With r²SCAN+U, we obtain for MgFe2SnO6 (magnesium iron tin oxide) in R3, #146 an energy above the hull (EAH) of 36 meV per atom, a volumetric mass density of 5.44 g/cc and a formation enthalpy with spin-orbit coupling of -2.029 eV atom⁻¹.

With r2SCAN meta-GGA, we obtain for intermetallic ScZrRuRh in P4mm, #99 an ε″ (interband, 3 eV) of 13 and an ε″ (interband, 5 eV) of 14.

Calculations on Y3Cr2N6 (yttrium chromium nitride) in C2/m, #12 with r2SCAN meta-GGA yield a Cr–N nearest-neighbor distance of 1.78 Å and an Y–N nearest-neighbor distance of 2.32 Å.

Calculations on PbCdMn2F8 (lead cadmium manganese fluoride) in Cmmm, #65 with HSE06 hybrid DFT yield a calculated direct band gap of 4.42 eV and a calculated E_gap with SO coupling of 4.23 eV.

Calculations on intermetallic V2WRu in Fm-3m, #225 with r2SCAN meta-GGA yield a reflectivity (450 nm) of 63 %, a reflectivity (550 nm) of 62 %, a reflectivity (633 nm) of 61 % and a reflectivity (650 nm) of 61 %.

Calculations on intermetallic TiPd4Zn3 in I4/mmm, #139 with r2SCAN meta-GGA yield an ωp of 2.75 eV, a square root of the mean-square Fermi velocity of 3.98 ×10⁵ m/s, an electrical resistivity times electron MFP of 28.8 ×10⁻¹⁶ Ω m², a lowest Drude plasma frequency of 2.17 eV, a largest principal value of ωp of 2.99 eV and a ρ × λ (best axis) of 24.3 ×10⁻¹⁶ Ω m².

Calculations on O2F in Cm, #8 with r²SCAN+rVV10 yield a calculated energy band gap of 1.7 eV.

Calculations on La4Pd3Si (lanthanum palladium silicide) in Pmm2, #25 with r2SCAN meta-GGA yield an atomic volume of 26 Å3/atom.